| Formula | Symmetry | System | Method | Remark | Total spin magnetic moment of the cell [μ_B] | Maximum local spin moment [μ_B] |
|---|---|---|---|---|---|---|
| ordered Ga0.8Al0.2P | Imm2 | neutral vacant P site (next to 2 Al and 2 Ga), 30-atom host supercell | LDA | doubtful | 0.078 | 0.018 |
| InGaSe2 | P3m1 | Pb substituting for Ga (site 2 of 2), 1 in 8 | PBEsol+D3 | doubtful: the moment doesn't fit the electron count, so bands are partly filled on this k-mesh | 0.555 | 0.055 |
| ordered Sn0.2Si0.8C | P3m1 | neutral vacant Si site (site 1 of 4), 30-atom host supercell | PBEsol | doubtful: the moment doesn't fit the electron count, so bands are partly filled on this k-mesh | 1.267 | 0.238 |
| GaAl5Sb6 | Pm | neutral vacant Sb site (site 5 of 6), 24-atom host supercell | r2SCAN+D3(BJ) | doubtful | 0.333 | 0.029 |
| InGa3Se3S | P3m1 | As substituting for Se (site 3 of 3), 1 in 12 | LDA | doubtful | 0.000 | 0.000 |
| SiC4 | R3m | substitutional N impurity at the C site (site 8 of 8), 1 of 32 replaced | LDA | doubtful | 0.087 | 0.015 |
| ZrO2 | Ccce | substitutional N impurity at the O site, doped with 25% nitrogen and biaxially strained by -3.6% in the (110) plane | RPBE | - | 0.982 | 0.618 |
| 2H-SiC | P63mc | substitutional In impurity at the Si site, -0.75% biaxial strain in the (0001) plane, 1/18 doping | PBEsol | doubtful | 0.300 | 0.017 |
| LaSc2RuO6 | R3 | substitutional Ge impurity at the Ru site, 1 of 4 replaced | PBEsol | - | 2 | 0.401 |
| ordered Mg0.75Zn0.25O | C2/m | substitutional Cu impurity at the Zn site, 1 of 4 replaced | mBJ | - | 1 | 0.799 |
| LaZnPO | P4/nmm | neutral vacant O site, 32-atom supercell, -2.4% in-plane biaxial strain, (001)-oriented in the ordered crystal's frame | WC | doubtful | 0.425 | 0.092 |
| ordered Ge0.5Si2.5N4 | Pm | substitutional Ga impurity at the Si site (site 4 of 5), 20% Ga doping | PBEsol | doubtful | 0.218 | 0.075 |